Q: What does rev-vdW-DF2 give for the CH(SiI3)CHCHCHCH ring adsorbed on the silicon-terminated (210) face of TiSi (axes ordered b < c < a)?
A: The zero-point energy change on adsorption is -0.01 eV, the net Bader charge on the adsorbate is -0.82 e, the work function change on adsorption (one adsorbate per 0.97 nm²) is -0.23 eV and the highest harmonic wavenumber of the adsorbate is 3137 cm-1.

Task: estimate the rev-vdW-DF2 result for CH3NCH2* on Mo(111).
Answer: zero-point energy change on adsorption 0 eV, net Bader charge on the adsorbate -0.84 e, work function change on adsorption (one adsorbate per 1.2 nm²) -0.33 eV and highest harmonic wavenumber of the adsorbate 2996 cm-1

Q: What does rev-vdW-DF2 give for Mo(PF3)6 on Si-terminated hexagonal MoSi2(10-11)?
A: The zero-point energy change on adsorption is 0.02 eV, the net Bader charge on the adsorbate is -0.11 e, the work function change on adsorption (one adsorbate per 1.78 nm²) is -0.01 eV and the highest harmonic wavenumber of the adsorbate is 911 cm-1.

Task: estimate the rev-vdW-DF2 result for SiH2F2 on the Si-terminated (021) facet of TiSi2 in the C49 structure (axis convention a < c < b) (remark: some starts fell apart, so it may be short-lived).
Answer: zero-point energy change on adsorption 0.01 eV, net Bader charge on the adsorbate -0.18 e, work function change on adsorption (one adsorbate per 1.36 nm²) 0.24 eV and highest harmonic wavenumber of the adsorbate 2215 cm-1

Task: estimate the rev-vdW-DF2 result for CoCl2* on Co(0001).
Answer: zero-point energy change on adsorption 0.03 eV, net Bader charge on the adsorbate -0.53 e, work function change on adsorption (one adsorbate per 0.85 nm²) 0.02 eV and highest harmonic wavenumber of the adsorbate 356 cm-1

Q: What does rev-vdW-DF2 give for Ru(cymene)(chd) adsorbed on Ru(10-15) (chd: 1,3-cyclohexadiene, cymene: p-cymene)?
A: The zero-point energy change on adsorption is -0.18 eV, the net Bader charge on the adsorbate is -0.77 e, the work function change on adsorption (one adsorbate per 1.69 nm²) is -0.98 eV and the highest harmonic wavenumber of the adsorbate is 3045 cm-1.

Task: estimate the rev-vdW-DF2 result for CH3C(CH2)CH3(ads) on Si-terminated WSi2(112), tetragonal phase.
Answer: zero-point energy change on adsorption 0.04 eV, net Bader charge on the adsorbate -1.14 e, work function change on adsorption (one adsorbate per 1.24 nm²) -0.31 eV and highest harmonic wavenumber of the adsorbate 2999 cm-1

Q: What does rev-vdW-DF2 give for Al(CH2CHCH2)Cl2 adsorbed on Al/Ni-terminated NiAl(110)?
A: The zero-point energy change on adsorption is 0.02 eV, the net Bader charge on the adsorbate is -0.26 e, the work function change on adsorption (one adsorbate per 0.94 nm²) is -0.22 eV and the highest harmonic wavenumber of the adsorbate is 3108 cm-1.

Q: What does rev-vdW-DF2 give for CH2CHNH2 adsorbate on NiSi2(111), Si-terminated?
A: The zero-point energy change on adsorption is 0.08 eV, the net Bader charge on the adsorbate is -1.15 e, the work function change on adsorption (one adsorbate per 1.15 nm²) is -0.95 eV and the highest harmonic wavenumber of the adsorbate is 3344 cm-1.